First-principles data

crystal, case, method, remark, energy of the initial state relative to the neutral dangling bond alone and H2S in the gas [eV], energy of the transition state relative to the neutral dangling bond alone and H2S in the gas [eV], energy of the final state relative to the neutral dangling bond alone and H2S in the gas [eV]
a Si dangling bond (backed by three O) near the interface of SiO2 on the polar faces of 4H-SiC, "4.6 Å into the amorphous SiO2 from interface 1, the Si face, (0001), of 4H-SiC against SiO2, total charge 0, reaction: Si• + H2S → Si-SH + H", DFT-r2SCAN, one path at one site in one model; not checked against measurements, 0.06, 0.35, 0.30